DFT results

| Formula | Symmetry | Method | Remark | E_mix (ref. Mg5ZnO6 and ZnCd5O6, both P31m) [meV/atom] |
|---|---|---|---|---|
| Mg2ZnCd3O6 | Cm | GGA-PBEsol | - | -1.229 |
| monoclinic CdZnMg4O6 | Cm | HSE03 | doubtful: it includes the strain energy of another functional's geometry | 2.984 |